At the r²SCAN+rVV10 level, the reaction O-H* + Si2Cl6 → O-Si(SiCl3)Cl2* + HCl (first ligand exchange; SiCl3 = trichlorosilyl) on bixbyite Y2O3(111) with a bridging hydroxyl coverage of 3.1 OH/nm² (surface cell area 1.94 nm²) shows a ZPE shift of the initial-state adsorption energy (before reaction) of 0.07 eV. At the r²SCAN+rVV10 level, the etch step (*Ge)2(*GeH)Si(OH) + HBr(g) → (*Ge)2SiBr(OH) + *GeH2 (HBr breaking the Si-Ge dimer bond) on slab of Si0.5Ge0.5(100) with OH and H bonded to the Si and Ge atoms of each dimer, respectively, on alternating sides of the row (reacting Si: initial d(Si-O) = 1.66 Å, d(Si-Ge) = 2.39, 2.39, 2.46 Å, 2.46 Å bond broken, 1.22 nm² supercell) (remark: one random arrangement of the alloy) shows a zero-point energy term in the adsorption energy of the pre-reaction complex of 0.06 eV and a ZPE correction to ΔE_rxn (product relative to separated reactants) of 0.07 eV. According to r²SCAN+rVV10, the etch step ClF3(g) → ClF (near the surface, with no covalent bond to it) + F (on 1 As) + F (on 1 In) (ClF3 breaking its Cl-F bond) on pristine In0.5Ga0.5As(110) (1.46 nm² supercell) (remark: the alloy is an ordered stand-in) has a zero-point energy term in the adsorption energy of the pre-reaction complex of 0.01 eV. According to r²SCAN+rVV10, the reaction O-H* + Cu(hfac)(vtms) → O-Cu(vtms)* + Hhfac (first ligand exchange; vtms = vinyltrimethylsilane) on hydroxylated α-Al2O3(0001) surface with 15.3 nm⁻² of bridging OH (1.37 nm² surface cell) has a ZPE(adsorbed pre-reaction complex) − ZPE(separated reactants) of 0.00 eV and a change in zero-point energy from isolated reactants to isolated products of 0.00 eV. At the r²SCAN+rVV10 level, the reaction Ta(NMe2)5 → Ta(NMe2)4* + NMe2* (dissociative adsorption) on Al(111) surface, no adsorbates or surface termination groups (surface cell area 1.10 nm²) shows a ZPE shift of the initial-state adsorption energy (before reaction) of 0.00 eV. At the r²SCAN+rVV10 level, the etch step (*N)SiF3 + COF2(g) → *N(COF) + SiF4(g) (COF2 breaking the last Si-N back bond; once the site has reacted with 2 HF; the site also has a dative bond) on (0001)-oriented β-Si3N4 covered by NH2 and NH species at respective areal densities of 6.0 and 6.0 per nm² (1.50 nm² supercell) (remark: the reference surface relaxed to a lower form) shows a zero-point energy term in the adsorption energy of the pre-reaction complex of 0.03 eV. According to r²SCAN+rVV10, the reaction Sn(NMe2)4 → Sn(NMe2)3* + NMe2* (dissociative adsorption) on clean anatase TiO2(101) (1.16 nm² surface cell) has a ZPE(adsorbed pre-reaction complex) − ZPE(separated reactants) of 0.02 eV and a ZPVE correction to the reaction energy from separated reactants to the product of 0.02 eV. According to r²SCAN+rVV10, the etch step (*O)2(*SiCl)SiCl + Cl(g) → (*O)(*SiCl)SiCl2 + *O• (Cl• breaking the Si-O back bond, from the Si side; O inserted in two of its back bonds) on Si(100)-(2×1), with one Cl on each dimer atom (1.18 nm² cell) (remark: without the halogen atom's spin-orbit coupling) has a zero-point energy change upon adsorption prior to reaction of 0.01 eV.